First-principles data

Q: What does RPBE ΔSCF on r2SCAN+rVV10 geometries give for an N atom (bonded to 2 C and Si) of gaseous (diethylamino)silane (SiH3(NEt2)) (one molecule in free space)?
A: The EB(N 1s) (E_vac = 0, calibrated to one experimental line) is 403.92 eV and the N 1s XPS peak shift in binding energy, referenced to N with 3 bonded H neighbours in NH3 vapour is -1.60 eV.

Q: What does HSE06 give for wurtzite Al0.75Sc0.25N with 2.08% Gd on the cation sublattice (zero stress, one Al35Sc12GdN48 special quasirandom structure (SQS)) (remark: the same calculation in r2SCAN+rVV10 missed its lab check)?
A: The electromechanical coupling factor kt² is 15.9 %.

Task: estimate the PBEsol result for the band of the rock of CH3 bonded to C (mixed with the C-C stretch of CH2 bonded to C and Si; skeletal bend at Si bonded to C, two Cl and N; the higher in wavenumber of 2 such; one mode per cell) at the reacting site after the step N-H* + Si(nPr)Cl3 → N-Si(nPr)Cl2* + HCl on β-Si3N4(0001) with 6.0 NH2/nm² and 6.0 NH/nm² (simulation cell of 1.5 nm²) (remark: such values missed their lab check in r2SCAN+rVV10; the product may have lower forms).
Answer: harmonic vibrational frequency 1067 cm^-1

Q: What does B2GP-PLYP-D3(BJ)//ωB97X-D3(BJ) give for the gas-phase ion-pair formation e⁻ + Se(NEtMe)(OH) → Se(NEtMe)⁺ + OH⁻ + e⁻ (remark: not checked against measurements)?
A: The thermodynamic threshold energy at 0 K is 8.29 eV.

Task: estimate the LDA result for wurtzite Al0.67Sc0.33N with 16.7% Y on the cation sublattice (stress-free, one Al24Sc16Y8N48 SQS, homogeneous ferroelectric reversal along the path through the layered-hexagonal nonpolar reference).
Answer: spontaneous polarisation along c, taken as half the switched charge 84.2 μC/cm²

Task: estimate the BEEF-vdW on rev-vdW-DF2 geometries result for an ordered monolayer of the thiol C12H10S (R-SH → RS* + ½ H2, R = biphenyl-4-yl) on bare Au(111) (3.43 molecules per nm², 1 per cell) (remark: this kind of calculation missed its lab check; without the metal adatoms that real thiolates bind; such changes were mostly too negative; without the herringbone reconstruction).
Answer: coating-induced work function change -0.99 eV

Q: What does DD-r2SCAN give for interstitial H adjacent to interstitial N in monoclinic hafnium dioxide (N↑ − N↓ equivalent to 0 μB at q = +2 and 1 μB at q = +1, higher-lying local minimum at q = +1) (remark: one charge is never the lowest (negative U); the host also self-traps holes; such values missed their lab check)?
A: The emission FWHM at 0 K for hole capture in charge state +1 is 0.55 eV.

Q: What does r2SCAN give for diffusion of the Co vacancy along the coincidence interface of B20 CoSi(001) with Ta-terminated WC-type TaN(0001) (8:21 surface unit cells, twist angle 0°, in-plane strain in TaN of -0.5% and -1.5%) (remark: this method missed its lab check; an idealized interface; the host has moments that may be an artifact; not relaxed in its magnetic state; the interface was relaxed in a higher electronic state)?
A: The activation energy for migration along [100] is 2.79 eV and the activation energy for migration along [010] is 2.94 eV.